First-principles data

At the DFT (r2SCAN) level, Sb3O4F (P21/c, #14) shows an energy offset between the first and second valence bands of 0.00 eV. At the DFT (r2SCAN) level, RuSeS (Pmn21, #31) shows an energy offset between the first and second valence bands of 0.00 eV. At the r2SCAN+rVV10 level, selenium disulfide (P1, #1) shows an energy offset between the first and second valence bands of 0.62 eV. According to DFT (r2SCAN), Na3Cu3P2 (R-3m, #166) has an energy offset between the first and second valence bands of 0.00 eV. According to r2SCAN+rVV10, Rb2ZrTiS5 (Cmc21, #36) has an energy offset between the first and second valence bands of 0.00 eV. According to DFT (r2SCAN), Cd3O2 (Cc) has an energy offset between the first and second valence bands of 0.82 eV. According to r2SCAN+rVV10, Cs3K2AuAs2 (R-3m, #166) has an energy offset between the first and second valence bands of 0.00 eV. According to r2SCAN+rVV10, Ba4HfS6 (R-3c, #167) has an energy offset between the first and second valence bands of 0.00 eV. According to r2SCAN+rVV10, C8H15F6N2P (P21/m, #11) has an energy offset between the first and second valence bands of 0.00 eV. According to r2SCAN+rVV10, TaCu3Po4 (P-43m, #215) has an energy offset between the first and second valence bands of 0.00 eV. At the DFT (r2SCAN) level, BaYBS4 (P21/m, #11) shows an energy offset between the first and second valence bands of 0.40 eV. At the r2SCAN+rVV10 level, CH2N6O2 (P-1, #2) shows an energy offset between the first and second valence bands of 0.00 eV.